DFT results

We ran r2SCAN+rVV10 on GaZr₄Se₈ (space group R3̄m) and found that its shear modulus G is 27.5 GPa, its modulus of elasticity is 62.4 GPa, its transverse contraction ratio is 0.14, its density ρ is 5.31 g/cm³, its bulk modulus B is 24.0 GPa and its universal anisotropy factor AU is 1.7.
When La2Pt6Zn (space group P-3m1) is calculated with r2SCAN meta-GGA, the shear modulus G is 40.5 GPa, the modulus of elasticity is 111 GPa, the transverse contraction ratio is 0.38, the density ρ is 14.7 g/cm³, the bulk modulus B is 149 GPa and the universal anisotropy factor AU is 1.6.